CuHg3S4 [Pmm2], biaxially strained by +1% in the (010) plane | PBEsol | near-Fermi-level density of states (DOS, window half-width ≈ 0.2 eV) 0.407 states/eV per atom | strain energy Es 1.189 meV/atom | ⟨σ∥⟩ (tension positive) 0.886 GPa